Calculated properties

With GGA-PBE, we obtain for Zn3SO2 (Cmc21) (biaxially strained by +1.5% in the (001) plane) a d_max from Zn to its first coordination shell of 2.041 Å and an out-of-plane strain ε⊥ for the (001) orientation of -1.245 %.

Calculations on Cd2ZnS3 (Imm2) (pressurized to 1.5 GPa) with GGA-PBE yield a d_max from Zn to its first coordination shell of 2.377 Å and a volumetric strain of -2.409 %.

Calculations on Nb4Zn3Al6Si3 (Pmm2) (biaxially strained by +1% in the (010) plane) with GGA-PBEsol yield a d_max from Zn to its first coordination shell of 2.919 Å and an out-of-plane strain ε⊥ for the (010) orientation of -0.740 %.

With GGA-PBE, we obtain for CdZn3O4 (Amm2) (+1% biaxial strain in the (001) plane) a d_max from Zn to its first coordination shell of 2.066 Å and an out-of-plane strain ε⊥ for the (001) orientation of -1.554 %.

With GGA-PBEsol, we obtain for ordered Cd0.25Zn0.75S0.75Se0.25 (Pm) (biaxially strained by +0.5% in the (001) plane) a d_max from Zn to its first coordination shell of 2.463 Å and an out-of-plane strain ε⊥ for the (001) orientation of -0.459 %.

With GGA-PBE, we obtain for MgCdZnO3 (Cm) (biaxially strained by +3% in the (001) plane) a d_max from Zn to its first coordination shell of 2.074 Å and an out-of-plane strain ε⊥ for the (001) orientation of -3.298 %.

Calculations on ordered Cd0.25Zn0.75Se (Pmm2) (biaxially strained by +3.6% in the (100) plane) with GGA-PBE yield a d_max from Zn to its first coordination shell of 2.572 Å and an out-of-plane strain ε⊥ for the (100) orientation of -2.420 %.

With r²SCAN, we obtain for Ag3Zn3Ge2 (Pmm2) a d_max from Zn to its first coordination shell of 2.942 Å.

Calculations on ordered Cd0.75Zn0.25S0.25Se0.75 (Pm) (biaxially strained by +1.6% in the (001) plane) with GGA-PBE yield a d_max from Zn to its first coordination shell of 2.568 Å and an out-of-plane strain ε⊥ for the (001) orientation of -1.561 %.

With GGA-PBE, we obtain for ordered ZnGe0.5Si0.5N2 (Pc) (biaxially strained by +0.5% in the (100) plane) a d_max from Zn to its first coordination shell of 2.123 Å and an out-of-plane strain ε⊥ for the (100) orientation of -0.228 %.

With GGA-PBE, we obtain for BeZn2 (Amm2) (-0.5% biaxial strain in the (100) plane) a d_max from Zn to its first coordination shell of 2.861 Å and an out-of-plane strain ε⊥ for the (100) orientation of 0.314 %.

With GGA-PBEsol, we obtain for ordered Cd0.375Hg0.375Zn0.25Se (Cmm2) (biaxially strained by +1.6% in the (001) plane) a d_max from Zn to its first coordination shell of 2.469 Å and an out-of-plane strain ε⊥ for the (001) orientation of -2.314 %.

With GGA-PBE, we obtain for ZnV2O6 (C2) (biaxially strained by +1.6% in the (001) plane) (remark: doubtful: this method may have relaxed the cell to another structure than the given one) a d_max from Zn to its first coordination shell of 1.962 Å and an out-of-plane strain ε⊥ for the (001) orientation of -1.217 %.

With GGA-PBEsol, we obtain for MgHgZnTe3 (Imm2) a d_max from Zn to its first coordination shell of 2.659 Å.

Calculations on Ca2PtZn (Amm2) with GGA-PBE yield a d_max from Zn to its first coordination shell of 2.575 Å.

Calculations on ordered H2Mg0.5Zn0.5O2 (C2/m) (uniaxial strain ∥ [010]: +0.75%) with PBE+D3(BJ) yield a d_max from Zn to its first coordination shell of 2.149 Å and a mean lateral strain ε_lat of -0.187 %.

Calculations on ordered Mg0.25Cd0.5Zn0.25O (Cm) (pressurized to 5 GPa) with GGA-PBEsol yield a d_max from Zn to its first coordination shell of 2.008 Å and a volumetric strain of -4.080 %.

With r²SCAN, we obtain for ordered Mg0.5Zn0.5Sn2O5 (Amm2) (biaxially strained by +1% in the (001) plane) a d_max from Zn to its first coordination shell of 2.357 Å and an out-of-plane strain ε⊥ for the (001) orientation of -0.763 %.

With GGA-PBEsol, we obtain for CdZn2O3 (Imm2) (biaxially strained by -1.5% in the (001) plane) a d_max from Zn to its first coordination shell of 1.975 Å and an out-of-plane strain ε⊥ for the (001) orientation of 2.350 %.

Calculations on ordered Mg0.2Hg0.6Zn0.2Te (Imm2) (biaxially strained by -0.75% in the (100) plane) with GGA-PBEsol yield a d_max from Zn to its first coordination shell of 2.665 Å and an out-of-plane strain ε⊥ for the (100) orientation of 0.686 %.

Calculations on Na2ZnSi2O6 (Fdd2) with GGA-PBE yield a d_max from Zn to its first coordination shell of 1.987 Å.

Calculations on Be3ZnO4 (Amm2) (+2.25% uniaxial strain along [010]) with GGA-PBE yield a d_max from Zn to its first coordination shell of 1.973 Å and a mean lateral strain ε_lat of -0.467 %.

Calculations on Hg2ZnTe3 (Imm2) with LDA yield a d_max from Zn to its first coordination shell of 2.627 Å.

Calculations on CdZn3S2Se2 (Cmm2) (+1.6% biaxial strain in the (100) plane) with GGA-PBE yield a d_max from Zn to its first coordination shell of 2.500 Å and an out-of-plane strain ε⊥ for the (100) orientation of -1.189 %.

With r²SCAN, we obtain for ZnHgSSe (Pmm2) (+3% biaxial strain in the (001) plane) a d_max from Zn to its first coordination shell of 2.477 Å and an out-of-plane strain ε⊥ for the (001) orientation of -4.076 %.

With r²SCAN, we obtain for MgZnO2 (Cm) (-2.4% uniaxial strain along [010]) a d_max from Zn to its first coordination shell of 1.983 Å and a mean lateral strain ε_lat of 0.823 %.

With GGA-PBE, we obtain for NiZnSn8 (C222) (biaxially strained by -0.75% in the (100) plane) a d_max from Zn to its first coordination shell of 2.941 Å and an out-of-plane strain ε⊥ for the (100) orientation of 0.758 %.

With GGA-PBEsol, we obtain for ZnCdAl (P4mm) (uniaxial strain ∥ [110]: -3%) (remark: doubtful) a d_max from Zn to its first coordination shell of 2.890 Å.

Calculations on GdPt2AgZn2 (Imm2) (biaxially strained by -2.4% in the (001) plane) with GGA-PBE yield a d_max from Zn to its first coordination shell of 3.173 Å and an out-of-plane strain ε⊥ for the (001) orientation of 2.443 %.

With GGA-PBE, we obtain for ZnSn2GeO4 (Cm) (biaxially strained by +2.4% in the (100) plane) a d_max from Zn to its first coordination shell of 2.073 Å and an out-of-plane strain ε⊥ for the (100) orientation of -0.199 %.

Calculations on ordered Cd0.4Hg0.2Zn0.4S (Cm) (uniaxial strain ∥ [010]: -0.5%) with GGA-PBE yield a d_max from Zn to its first coordination shell of 2.397 Å and a mean lateral strain ε_lat of 0.158 %.

With r²SCAN, we obtain for ordered Mg0.25Cd0.5Zn0.25Te (Pm) (pressurized to 1.5 GPa) a d_max from Zn to its first coordination shell of 2.680 Å and a volumetric strain of -3.284 %.